Simulation summary

Q: What does DFT (r2SCAN) give for the (11-20) surface of TiV3C2P2 (P3m1) (4.6 Å film)?
A: The mean distance to the nearest neighbour is 2.081 Å, the distance between the film's outermost nuclei is 3.682 Å and the shortest distance between two atoms is 1.940 Å.